HSE06 on r²SCAN geometries gives an H atom (of a hydroxyl; nearest O at 0.967 and 2.52 Å; its O has Ga at 1.87 Å (which has 4 O), Zn at 2.04 Å (4 O)) at an O vacancy holding two H (charge +2; as one H on metal and a hydroxyl; the missing O was bonded to 2 Ga and 1 Zn; nearest metals Zn at 1.7 Å, Ga at 1.8 Å, Ga at 3.0 Å, Ga at 3.1 Å and Ga at 3.6 Å) in amorphous Ga-Zn oxide (Ga:Zn = 1:1) (remark: such values missed their lab check, which had only other elements; a learned potential made the glass; includes a lasting rearrangement of the glass) a quadrupole coupling C_Q of ²H of 0.302 MHz and a field-gradient asymmetry η of 0.06.

RPBE ΔSCF on r²SCAN+rVV10 geometries predicts that a C atom (bonded to 3 H and Al; one of 3 alike) of intact adsorbed AlMe3 on NH/TiN(111) (1 ML, bulk-continuation N sites) (surface concentration Γ = 1.08 nm⁻²) (remark: not checked against measurements; an idealized termination; the hole is probably overscreened in this small cell) has a core-level C 1s binding-energy shift (relative to C bonded to 3 H and Al in gaseous AlMe3, after adding the adsorbate-free surface's work function) of -3.31 eV.

r²SCAN+rVV10 gives the reaction Mn(C2H5)* + Cl* + C2H6(g) → Mn(C2H5)2* + HCl(g) at a top Mn atom (originally bonded to 5 Cl) on (10$\bar{1}$4)-oriented MnCl$_{2}$ surface (periodic surface cell, 1.58 nm² in area) (remark: not checked against measurements; a state may be metastable) a reaction energy of the ligand's uptake of 2.69 eV.

r²SCAN+rVV10 gives Pca2₁ Hf$_{0.5}$Zr$_{0.5}$O$_{2}$ with 6.25% Tm on cation sites, compensated by vacancies on 1.56% of O sites (unstressed, one Hf$_{15}$Zr$_{15}$Tm$_{2}$O$_{63}$ SQS, uniform polarization inversion, polar → tetragonal → reversed polar) a mean travel of the anions relative to the cations of 0.539 Å and an effective charge of an anion over its travel of -1.96 e.

harmonic transition-state theory on r²SCAN+rVV10//rev-vdW-DF2 predicts that the reaction Al(Me-amd)(C2H5)* → Al(C2H5)* + Me-amd* on Al/Cu-terminated θ-CuAl2(101) (Me-amd: N,N'-dimethylacetamidinate) (remark: the same calculation in rev-vdW-DF2 missed its lab check on barriers; DFT didn't follow the whole path) has a log10 of the forward rate constant in s⁻¹ (200 °C) of 4.5, a log10 of the forward rate constant in s⁻¹ (300 °C) of 5.9, a log10 of the forward rate constant in s⁻¹ (400 °C) of 6.9 and a log10 of the backward rate constant in s⁻¹ (300 °C, per site at unit coverages) of 9.3.

ωB97M-V//ωB97X-D3(BJ) gives gaseous RhH(O)(CO)3 (remark: a species has a lower, rearranged form) a ground-state spin multiplicity of 1.

r²SCAN ΔSCF on r²SCAN+rVV10 geometries gives a C atom (in C5H10O2; bonded to 2 O and C, and to C of the surface) of reacted tBuCOOH (turned into C6H13O2 (with CH3 from the slab, on Si)) on amorphous SiO2 with 2.1 OSiMe3 and 2.1 OH per nm² (coverage 0.69 per nm²) (remark: not checked against measurements; one small patch, and a learned potential made the glass; the surface is metastable, as it has a lower form; other products may be lower) a core-level C 1s binding-energy shift (relative to C bonded to 2 O and C in gaseous tBuCOOH) of -2.25 eV, an initial-state part of the C 1s shift (relative to C bonded to 2 O and C in gaseous tBuCOOH) of -0.84 eV and a final-state (screening) part of the C 1s shift (relative to C bonded to 2 O and C in gaseous tBuCOOH) of -1.41 eV.

transition-state theory on r²SCAN+rVV10 predicts that the reaction SiH2CH3* → SiH(CH3)* + H* (decomposition of an adsorbed fragment; the group's H moves to a surface Ge atom that is two bonds from its site, and its Si atom bonds to a surface Ge atom that is two bonds from its site) at the two atoms of one dimer (Ge-SiH2CH3 and Ge-H) on Ge(001)-(2×1) with no spectator adsorbates around the reaction site (slab model with a 2.56 nm² lateral cell) (remark: this method missed its lab check on barriers; may be too high, as neighbouring dimers tilt alike at a saddle) has a log10 of the rate constant of crossing the barrier in s⁻¹ (300 °C) of 4.5, a log10 of the rate constant of crossing the barrier in s⁻¹ (400 °C) of 5.6 and a log10 of the rate constant of crossing the barrier in s⁻¹ (500 °C) of 6.5.

PBE0-D3(BJ)/SMD//B3LYP-D4 predicts that the attack of H$_{3}$PO$_{4}$ on Si(OH)$_{3}$-OTi(OH)$_{3}$ (a cluster representing titanium silicate) that breaks the Si–O bond in water (3 additional explicit H₂O, etchant at 1 mol L⁻¹, associative reaction path) (remark: this method missed its lab check; the change with temperature is unreliable; the metal has fewer neighbors than in many solids, so may react far more easily than its film; the metal may hold too few waters; forms with a further bridge, which can be much lower, were left out) has a log10 of the Eyring rate per bond in s⁻¹ (80 °C, 1 mol/L of etchant) of 3.3 and a log10 of the Eyring rate per bond in s⁻¹ (160 °C, 1 mol/L of etchant) of 3.1.

DD-PBE0 on HSE06 geometries gives the vacancy–titanium complex (V$_\text{O}$–Ti$_\text{Mg}$) in magnesium monoxide (MgO) (charge +1, spin 1/2, about C2v symmetry, nucleus: Mg with 5 O at 2.06 to 2.14 Å, 3.0 Å from the atom with the most spin, mean of 2 alike) (remark: the isotropic part lacks core polarization) an isotropic ²⁵Mg hyperfine coupling a of 1.55 MHz and an axial ²⁵Mg hyperfine coupling b (A∥ = a + 2b) of -0.21 MHz.

ωB97X-D3(BJ) predicts that the gas-phase proton-transfer reaction Ta(CH$_{3}$)$_{2}$Cl$_{3}$ + HCl → Ta(CH$_{3}$)Cl$_{4}$ + CH$_{4}$ has an activation entropy at 298 K and 1 bar (from separated reactants, singlet path) of -154.1 J/(mol K) and a zero-point contribution to the activation enthalpy (from separated reactants, singlet path) of 3.2 kJ/mol.

PBEsol on HSE06 geometries predicts that silicon-site vanadium in disilicon dinitride oxide (Si$_{2}$N$_{2}$O) in Cmc2$_{1}$ (charge -2, spin 3/2, about C1 symmetry, nucleus: Si with 1 O at 1.63 Å and 3 N at 1.63 to 1.75 Å, 3.06 Å from the atom with the most spin) (remark: the isotropic part lacks core polarization) has an isotropic ²⁹Si hyperfine coupling a of -13.4 MHz and an axial ²⁹Si hyperfine coupling b (A∥ = a + 2b) of 0.54 MHz.